DFT-r2SCAN run on Ca7NbSi2N9 (space group P2_1/m) finished: compression modulus = 108 GPa